Q: What does r²SCAN+rVV10 shifted to the HSE06 gap give for Cu₂BaTe₂ (#70)?
A: The static refractive index n(0) is 3.09, the high-frequency dielectric constant is 9.52, the index of refraction n for 589 nm light is 3.95, the long-wavelength refractive-index anisotropy is 0.261, the Δn at 589 nm is 0.545 and the photon energy at which the direct absorption coefficient reaches 1 μm⁻¹ is 1.77 eV.

Task: estimate the r²SCAN shifted to the HSE06 gap result for Pr₂H₄S (#166).
Answer: static refractive index n(0) 2.55, high-frequency dielectric constant 6.50, index of refraction n for 589 nm light 2.84, long-wavelength refractive-index anisotropy 0.179, Δn at 589 nm 0.377 and photon energy at which the direct absorption coefficient reaches 1 μm⁻¹ 2.21 eV

Task: estimate the r²SCAN+rVV10 shifted to the HSE06 gap result for C5H6O3 (P212121).
Answer: static refractive index n(0) 1.60, high-frequency dielectric constant 2.57, index of refraction n for 589 nm light 1.62, long-wavelength refractive-index anisotropy 0.140, Δn at 589 nm 0.148 and ν_d 61

Task: estimate the r²SCAN+rVV10 shifted to the HSE06 gap result for NbTl₂OF₅ (#107).
Answer: static refractive index n(0) 1.81, high-frequency dielectric constant 3.27, index of refraction n for 589 nm light 1.84, long-wavelength refractive-index anisotropy 0.065, Δn at 589 nm 0.070 and ν_d 34